Task: estimate the DFT-r2SCAN result for Zr8ON4 (#115) (spin-orbit: if heavy).
Answer: phonon-limited resistivity at room temperature along the most conductive direction (r2SCAN, with any spin-orbit correction) 60.15 μΩ cm, resistivity anisotropy ρ_max/ρ_min (r2SCAN, with any spin-orbit correction) 1.70, ρph(77 K) from Ziman's formula (r2SCAN, with any SOC correction) 10.44 μΩ cm, phonon-limited TCR at room temperature (r2SCAN, including any SOC correction) 0.403 % per K, electron Drude lifetime τD at room temperature from r2SCAN, with spin–orbit correction if any 5.7 fs and ħω_p (r2SCAN, incl. any SOC correction) 3.21 eV

Q: What does DFT-r2SCAN give for CoGa3 (P42/mnm)?
A: The phonon-limited resistivity at room temperature along the most conductive direction (r2SCAN, with any spin-orbit correction) is 69.18 μΩ cm.

Q: What does DFT-r2SCAN give for antiperovskite Nd3InN?
A: The phonon-limited resistivity at room temperature along the most conductive direction (r2SCAN, with any spin-orbit correction) is 31.17 μΩ cm.

Q: What does DFT-r2SCAN give for Sr3Ag2 (#148)?
A: The phonon-limited resistivity at room temperature along the most conductive direction (r2SCAN, with any spin-orbit correction) is 31.24 μΩ cm.

Q: What does DFT-r2SCAN give for La3B2N4 (#71)?
A: The phonon-limited resistivity at room temperature along the most conductive direction (r2SCAN, with any spin-orbit correction) is 20.07 μΩ cm.

Task: estimate the DFT-r2SCAN result for YZr4Ru5 (#123).
Answer: phonon-limited resistivity at room temperature along the most conductive direction (r2SCAN, with any spin-orbit correction) 5.66 μΩ cm

Q: What does DFT-r2SCAN give for YMg3Rh (#11)?
A: The phonon-limited resistivity at room temperature along the most conductive direction (r2SCAN, with any spin-orbit correction) is 17.10 μΩ cm.

Task: estimate the DFT-r2SCAN result for Sc2Cu3Si (#194).
Answer: phonon-limited resistivity at room temperature along the most conductive direction (r2SCAN, with any spin-orbit correction) 30.83 μΩ cm

Task: estimate the DFT-r2SCAN result for Li7Mg2 (#162).
Answer: phonon-limited resistivity at room temperature along the most conductive direction (r2SCAN, with any spin-orbit correction) 11.47 μΩ cm

Task: estimate the DFT-r2SCAN result for LiTiGa6 (#123) (spin-orbit: if heavy).
Answer: phonon-limited resistivity at room temperature along the most conductive direction (r2SCAN, with any spin-orbit correction) 22.90 μΩ cm, resistivity anisotropy ρ_max/ρ_min (r2SCAN, with any spin-orbit correction) 1.16, phonon contribution to the electrical resistivity at 77 K (Ziman formula) 4.23 μΩ cm, phonon-limited TCR at room temperature (r2SCAN, including any SOC correction) 0.358 % per K, electron Drude lifetime τD at room temperature from r2SCAN, with spin–orbit correction if any 6.1 fs and ħω_p (r2SCAN, incl. any SOC correction) 5.64 eV

Q: What does DFT-r2SCAN give for Mg2RuGe (#194)?
A: The phonon-limited resistivity at room temperature along the most conductive direction (r2SCAN, with any spin-orbit correction) is 30.97 μΩ cm.

Task: estimate the DFT-r2SCAN result for Ti3SiO (#63).
Answer: phonon-limited resistivity at room temperature along the most conductive direction (r2SCAN, with any spin-orbit correction) 21.46 μΩ cm

Task: estimate the DFT-r2SCAN result for Ba2RhCu (#194).
Answer: phonon-limited resistivity at room temperature along the most conductive direction (r2SCAN, with any spin-orbit correction) 17.58 μΩ cm

Q: What does DFT-r2SCAN give for Na2PdH2 (#139)?
A: The phonon-limited resistivity at room temperature along the most conductive direction (r2SCAN, with any spin-orbit correction) is 25.12 μΩ cm.

Q: What does DFT-r2SCAN give for CaZr3O (Cmcm)?
A: The phonon-limited resistivity at room temperature along the most conductive direction (r2SCAN, with any spin-orbit correction) is 29.07 μΩ cm.

Task: estimate the DFT-r2SCAN result for Ru6Al5As (#71).
Answer: phonon-limited resistivity at room temperature along the most conductive direction (r2SCAN, with any spin-orbit correction) 8.93 μΩ cm

Task: estimate the DFT-r2SCAN result for Ni2In3 (P-3m1).
Answer: phonon-limited resistivity at room temperature along the most conductive direction (r2SCAN, with any spin-orbit correction) 6.41 μΩ cm

Task: estimate the DFT-r2SCAN result for In4AsSe3 (#139).
Answer: phonon-limited resistivity at room temperature along the most conductive direction (r2SCAN, with any spin-orbit correction) 24.57 μΩ cm

Q: What does DFT-r2SCAN give for LaCu2Ge2 (I4/mmm)?
A: The phonon-limited resistivity at room temperature along the most conductive direction (r2SCAN, with any spin-orbit correction) is 12.82 μΩ cm.

Q: What does DFT-r2SCAN give for Sc2Zr3N4 (#12) (spin-orbit: if heavy)?
A: The phonon-limited resistivity at room temperature along the most conductive direction (r2SCAN, with any spin-orbit correction) is 24.80 μΩ cm, the resistivity anisotropy ρ_max/ρ_min (r2SCAN, with any spin-orbit correction) is 1.76, the phonon contribution to the electrical resistivity at 77 K (Ziman formula) is 2.42 μΩ cm, the phonon-limited TCR at room temperature (r2SCAN, including any SOC correction) is 0.448 % per K, the electron Drude lifetime τD at room temperature from r2SCAN, with spin–orbit correction if any is 8.9 fs and the ħω_p (r2SCAN, incl. any SOC correction) is 4.25 eV.

Task: estimate the DFT-r2SCAN result for Zr2Ge (#140).
Answer: phonon-limited resistivity at room temperature along the most conductive direction (r2SCAN, with any spin-orbit correction) 12.26 μΩ cm

Q: What does DFT-r2SCAN give for Ti4Al2CO (#164)?
A: The phonon-limited resistivity at room temperature along the most conductive direction (r2SCAN, with any spin-orbit correction) is 27.07 μΩ cm and the weight resistivity due to phonon scattering (T = 300 K) is 157.3 μΩ cm g/cm³.

Q: What does DFT-r2SCAN give for Nb2BN (#63)?
A: The phonon-limited resistivity at room temperature along the most conductive direction (r2SCAN, with any spin-orbit correction) is 16.48 μΩ cm.

Task: estimate the DFT-r2SCAN result for Ti2InC MAX phase.
Answer: phonon-limited resistivity at room temperature along the most conductive direction (r2SCAN, with any spin-orbit correction) 8.65 μΩ cm